At the PBEsol level, TlMgSbBr6 [P312] (at 2 GPa) shows a mh* (harmonic average over directions) of 1.798 m_e.

According to SCAN, Sn4Ge2Se3Te3 [P2/m] (remark: doubtful: it includes the strain energy of another functional's geometry) has an E_f of -0.21 eV atom⁻¹.

According to PBEsol+SOC, LaAuAg [I4mm] (on the lattice of HfAuAg) has a DOS near EF (about ±0.2 eV) of 0.415 states/eV per atom.

At the r²SCAN+rVV10 level, SnGe3Se3Te [Pm] shows a me* of 0.49 m_e.

According to PBEsol, MnPtSe4 [C2/m] (remark: doubtful: it includes the strain energy of another functional's geometry) has an E_f of -0.37 eV atom⁻¹.

According to r2SCAN, Ga5ScN6 [Pmm2] (on the lattice of Ga5AlN6) has a B0 of 234 GPa.

At the revTPSS level, Ba2HfGeO6 [P4/mmm] shows an optical absorption threshold at 10 per micron of 4.369 eV, a reflectance at 589 nm of 14.90 %, a refractive index at 589 nm of 2.257, an imaginary part of the refractive index at 589 nm of 0.000, a refractive index at 193 nm of 2.339 and an imaginary part of the refractive index at 193 nm of 1.273.

At the r2SCAN level, HfGeS4 [I4_1/a] shows a me* of 0.26 m_e.

According to HSE06, ZrPdSb [Pnma] has a calculated energy gap of 0.00 eV.

At the r2SCAN level, Ta2In2C [R-3m] shows an E_f of -0.39 eV atom⁻¹.

According to PBEsol, titanium orthosilicate [I4_1/a] (+4.5% uniaxial strain along [110]) has an E_strain of 13.32 meV/atom and a uniaxial tensile stress (negative in compression) of 10.31 GPa.

According to PBEsol, vanadyl phosphate [P4/nmm] (started as P4/nmm) has a shear modulus (VRH average) of 33.17 GPa, a Hill Young's modulus EH of 81.88 GPa, a second-order elastic constant C11 of 256.8 GPa, a second-order elastic constant C12 of 86.58 GPa and a second-order elastic constant C13 of 15.96 GPa.

At the r2SCAN level, CsSrCaO6Br [R3] shows a calculated smallest valence-to-conduction band gap at the same k-point of 1.875 eV.

At the BLYP level, La4PbAsTe2 [P2/m] shows a DOS near EF (about ±0.2 eV) of 0.402 states/eV per atom.

According to MACE-MPA-0 (machine-learned potential), cadmium germanium nitride [R-3m] has an atomic volume of 16.7 Å3/atom.

According to r²SCAN+D3(BJ), copper(II) metaarsenite [P4_2/mbc] (+1.5% biaxial strain in the (110) plane, other dimensions held) (remark: doubtful) has a mh* (harmonic average over directions) of 2.728 m_e.